lead tin selenide PbSnSe$_{2}$ in R3m, rhombohedral, two-dimensional crystal, 1 layer by rVV10 => cleavage energy 0.94 J/m^2
Ti-Ta-Mo compound Ti$_{2}$TaMo$_{3}$ in P4mm, tetragonal, (110) surface plane, 4.4 Å film by BEEF-vdW => density of states within about 0.2 eV of the Fermi energy 1.405 states/eV per atom
orthorhombic Ga$_{2}$Se$_{3}$ in Imm2, orthorhombic, neutral Se vacancy (V$_{\mathrm{Se}}$) (3-fold site), 45-atom cell, Se-rich by PET-OMat-S (machine-learned potential) => energy of formation 2.71 eV
IrAuSn4 in P4/mmm, (101) surface, 11.3 Å film by r2SCAN+SOC (remark: doubtful: it includes the strain energy of another functional's geometry) => surface formation energy 0.53 J/m^2
yttrium scandium sulfide Y$_{3}$Sc$_{5}$S$_{8}$ in R$\bar{3}$m, rhombohedral, Bi replacing Sc (Bi$_{\mathrm{Sc}}$) (site 1 of 3), 1 in 10 by DFT (r2SCAN) => density of states within about 0.4 eV of the Fermi energy 0.428 states/eV per atom
barium bismuth oxide BaBi$_{2}$O$_{6}$ in P$\bar{3}$1m, trigonal, Se replacing O (Se$_{\mathrm{O}}$), 1 in 18 by DFT (r2SCAN) => unit-cell parameter a 5.665 Å, c-axis lattice parameter 5.864 Å, doped-site bond distance d$_{avg}$, averaged over the 2 nearest neighbours 2.657 Å, change in cell volume per atom 3.572 %
wurtzite-stannite CZGS in Pmn21, Co substitutional on Cu, Co doping level: 25% by SCAN => computed widest band gap in the vicinity of the Fermi level 0.495 eV, computed occupied-unoccupied gap 0.495 eV; vs experiment: undoped Cu2ZnGeS4 (orthorhombic, Pmn21): band gap 2.0 eV
manganese copper oxide MnCuO$_{2}$ in I4$_{1}$22, tetragonal by rMS-RPBEl (remark: doubtful: it includes the strain energy of another functional's geometry) => formation energy -0.95 eV atom⁻¹
ordered Sc$_{2}$P$_{0.5}$As$_{0.5}$Bi in P2/m, monoclinic, neutral Sc vacancy (V$_{\mathrm{Sc}}$) (next to 1 As, 3 Bi and 2 P), 32-atom cell by DFT (r2SCAN) => density of states within about 0.4 eV of the Fermi energy 0.309 states/eV per atom
ordered In$_{0.5}$Ga$_{0.5}$As in Amm2, orthorhombic, (010) surface plane, 8.2 Å film by SG4 (remark: doubtful: it includes the strain energy of another functional's geometry) => surface formation energy 0.46 J/m^2
ordered Mg$_{0.8}$Zn$_{0.2}$S$_{0.2}$Se$_{0.8}$ in P1, triclinic by SevenNet-l3i5 (machine-learned potential) => formation energy -1.16 eV atom⁻¹
La-Rh-Pt-Sn compound La$_{3}$RhPt$_{2}$Sn$_{3}$ in P31m, trigonal by DFT (r2SCAN) => density of states within about 0.4 eV of the Fermi energy 0.380 states/eV per atom
palladium silver fluoride PdAg$_{2}$F$_{5}$ in P$\bar{1}$, triclinic by DFT (LDA) => computed occupied-unoccupied gap 0.000 eV
H1 Hf1 I1 Te1 in R3m, rhombohedral, two-dimensional crystal, 1 layer by r2SCAN+D3(BJ) => cleavage energy 0.38 J/m^2
Ir-Zn-In compound IrZnIn$_{2}$ in P6$_{3}$/mmc, hexagonal by optB88-vdW (remark: doubtful: it includes the strain energy of another functional's geometry) => formation energy -0.10 eV atom⁻¹
Er-Pd-Cu compound ErPdCu$_{4}$ in F$\bar{4}$3m, cubic, Ni replacing Pd (Ni$_{\mathrm{Pd}}$), 1 in 4 by DFT-PBEsol => density of states within about 0.4 eV of the Fermi energy 1.133 states/eV per atom, spin polarisation in the vicinity of the Fermi level -57.45 %, net spin magnetization integrated over the cell 10.65 Bohr magnetons, maximum local spin moment 2.637 Bohr magnetons